Calculated properties

We ran r2SCAN on monoclinic Ca₂Cu₄SeTe₃ in #8 (at 1.5 GPa) and found that its volume is 22.2 Å³ per atom.

We ran PBEsol on trigonal Cs₂La₂SSe₃ in #156 (ε_biax = +1.5% in the (0001) plane, all other strains zero) and found that its energy relative to the unstrained cell is 3.970 meV/atom and its mean in-plane stress, positive in tension is 1.216 GPa.

When trigonal AsAuLa in #156 is calculated with LDA, the volume is 22.6 Å³ per atom.

When hexagonal ReSiTa in #189 is calculated with BEEF-vdW, the volume is 15.0 Å³ per atom.

We ran PBEsol0+SOC on orthorhombic Ba₃O₇Sr₄ in #71 and found that its theoretical band gap is 4.41 eV.

When Nb2O5 (orthorhombic, Pbam) is measured, the band gap is 3.5 eV. We ran HSE06 on monoclinic Nb₂O₅ in #12 and found that its theoretical smallest direct gap is 4.147 eV.

When tetragonal Be₄CsP₃ in #123 (at 16 GPa) is calculated with HSE06, the theoretical smallest direct gap is 1.056 eV.

When monoclinic MoS₃SeSn in #12 is calculated with mBEEF, the density of states within about 0.4 eV of the Fermi level is 0.484 states/eV per atom.